## Ti4RuCoCu2 [P4mm], (110) surface, film 10.8 angstroms in thickness
r²SCAN results
remark: doubtful
average DOS within approximately ±0.2 eV of the Fermi level: 0.775 states/eV per atom
spin polarization ratio near the Fermi energy: -1.16 %
largest atomic spin magnetic moment: 1.613 μ_B